First-principles data

compound; space group; functional; remark; formation energy [eV/atom]; measured
tetragonal GaYLa2; No. 123; PBEsol; -; -0.27; -
Ba2CaPbTe4; P2/m; r2SCAN; -; -1.64; -
tetragonal KBO2; No. 122; PBEsol; -; -2.15; KBO2 (R-3c): formation enthalpy -981.6 kJ/mol (298.15 K)
tetragonal Zr3C2N; No. 139; HSE06; doubtful: it includes the strain energy of another functional's geometry; -1.36; -
rhombohedral ordered Cd0.4Zn0.6Se0.6Te0.4; No. 160; MACE-MPA-0+D3(BJ) (machine-learned potential); -; -0.49; -
monoclinic SnPb2MgSeS3; No. 6; BLYP; doubtful: this method may have relaxed the cell to another structure than the given one; -0.73; -
alpha-Li3Sb; -; BEEF-vdW; -; -0.62; -
Rb2WO2F4; C2/m; vdW-DF2; -; -2.84; -
rhombohedral Al7P3As4; No. 160; r2SCAN; -; -0.68; -
TiNbS3Se; Cm; rVV10; -; -1.20; -
orthorhombic ordered Mg3Ga0.5Al0.5; No. 38; PET-OMAD-S (machine-learned potential); -; -0.01; -
triclinic SnIn2Te5; No. 1; optPBE-vdW; -; -0.18; -
tetragonal ordered Ga0.2Al0.8Sb; No. 119; PBEsol; -; -0.10; -
trigonal Nb2Ta3HfC3; No. 156; LDA; -; -0.62; -
trigonal YSr2S3; No. 164; HSE06; doubtful: it includes the strain energy of another functional's geometry; -2.25; -
monoclinic SnZnCu2SeSTe2; No. 8; LDA; doubtful: it includes the strain energy of another functional's geometry; -0.27; -